Computed values

Calculations on Cu3Ga3Se4Br4 (space group P-4) with r²SCAN yield a net magnetic moment of 0.00 μB per atom.